DFT results

## clean m-WO<sub>3</sub>(001), etch step HF(g) → F (on 1 W) + H (on 1 O) (HF splitting its H-F bond, starting over W and O), surface unit cell of 1.08 nm²
r2SCAN+rVV10 results
remark: not checked against measurements
pre-reaction adsorption energy, negative for a bound state: -0.86 eV
reaction energy from the separated reactants to the product: -0.56 eV

## Si(111) covered by 1 ML F (one per top Si atom), etch step (*Si)3Si• + BCl3(g) → (*Si)3SiCl + BCl2(g) (the dangling bond taking Cl from BCl3), surface unit cell of 1.15 nm²
rev-vdW-DF2//r2SCAN+rVV10 results
remark: not checked against measurements
pre-reaction adsorption energy, negative for a bound state: -0.28 eV
energy change of reaction, separated reactants to products after desorption: 0.92 eV
reaction energy from the separated reactants to the adsorbed products, before desorption: 0.72 eV
desorption energy of the volatile product: 0.20 eV